Formula & Space group & System & Theory & Remark & Result & measured \\
\hline
KNaPdS2 & Cmc21 & - & r²SCAN+D3(BJ)+SOC & - & computed direct gap E$_{g}$,dir 1.803 eV & - \\
Hf-Zr-Ti-Ag compound Hf$_{3}$ZrTi$_{2}$Ag$_{6}$ & Cmm2 & - & DFT (r2SCAN) & - & mean interatomic distance between titanium and its 14 nearest neighbouring atoms 3.092 angstrom & - \\
Ru-Co compound Ru$_{2}$Co & P$\bar{6}$m2 & (11$\bar{2}$0) surface plane, 6.6 Å thick layer & hybrid DFT (HSE06) & doubtful & vacuum work function 4.27 eV & - \\
copper niobium oxide CuNb$_{2}$O$_{6}$ & P$\bar{1}$ & (100) surface plane, 10.9 Å thick layer & HLE16 & not the ground state & computed VBM–CBM gap 0.27 eV & CuNb2O6 (phase not stated): band gap 1.9 eV (powder, p-type, solution combustion synthesis, calcined at 600 C) \\
Ti3TaS2Te5Se & Pm & - & r²SCAN+D3(BJ) & - & formation energy per atom -0.96 eV/atom & - \\
uranium rhenium boride UReB$_{4}$ & Cmmm & (010) surface plane, 13.9 Å thick layer & PET-OMat-S (machine-learned potential) & - & γ$_{surf}$ 2.49 J/m2 & - \\
titanium iron nitride Ti$_{3}$FeN & Cmcm & (110) surface plane, 8.6 Å thick layer & hybrid DFT (HSE06) & - & vacuum work function 2.95 eV & - \\
Mg2HfTiN4 & P2/m & - & DFT (r2SCAN) & - & computed VBM–CBM gap 0.94 eV & - \\
NaAg3ZrSe3S & R3m & - & MACE-MPA-0 (machine-learned potential) & - & formation energy per atom -0.71 eV/atom & - \\
Ga$_{2}$SiSe(110) & I$\bar{4}$2d & 10.0 Å thick layer & r²SCAN+rVV10 & - & computed direct gap E$_{g}$,dir 1.149 eV & - \\
InAl4As4Sb & R3m & (11-20) surface, 8.3 Å film & rev-vdW-DF2 & doubtful: it includes the strain energy of another functional's geometry & γ$_{surf}$ 0.71 J/m2 & - \\
Y$_{4}$GeBi$_{2}$Te & P2/m & neutral antisite Bi on the Te sublattice, 32-site supercell, all Δμ = 0 relative to the elemental phases & DFT (r2SCAN) & - & defect formation enthalpy ΔH$_{f}$ 1.43 eV & - \\
TiRh4Al3 & P4/mmm & neutral Al vacancy (site 3 of 3), 32-atom cell, from the pure elements & PET-OMat-S (machine-learned potential) & - & defect formation enthalpy ΔH$_{f}$ 2.27 eV & - \\
Hf-Ga-Al compound Hf$_{2}$Ga$_{2}$Al & P4/mbm & Ti at the Hf position, 1-in-16 replacement & hybrid DFT (HSE06) & - & substitutional energy 0.37 eV & - \\
Ba$_{5}$Ge$_{2}$Bi & Fmmm & - & TM & - & DOS near E$_{F}$ (about ±0.4 eV) 0.540 states/eV per atom & - \\
aluminum tungsten oxide Al$_{2}$WO$_{6}$ & P$\bar{3}$1m & (11$\bar{2}$0) surface plane, 4.8 Å thick layer & hybrid DFT (HSE06) & - & nearest-neighbor distance averaged over all atoms 1.753 angstrom; distance between the top and bottom atomic planes of the slab 4.138 angstrom; shortest nearest-neighbor distance 1.699 angstrom & - \\